Crystal	System	Theory	Remark	ΔEco-ads of the two molecules prior to reaction (negative means binding) [eV]	Reaction energy from the separated reactants to the separated products [eV]	ΔE from separated reactants to adsorbed products, prior to desorption [eV]	Desorption energy (E_des) of both product molecules [eV]
amorphous SiO₂ (4.1 OH/nm²)	etch step (*O)SiF3 + HF(g) + H2O(g) → *OH + H2O(g) + SiF4(g) (HF breaking the last Si-O back bond, with H2O as the proton's relay; once the site has reacted with 2 HF), initial bond lengths at one Si site: Si–F 1.56, 1.57, 1.57 Å, Si–O 1.60 Å, cell area 1.45 nm²	rev-vdW-DF2//r2SCAN+rVV10	not checked against measurements; one patch of a glass that a learned potential made; one site of one small amorphous model; the surface is metastable, as it has a lower form	-1.08	-0.26	-0.78	0.52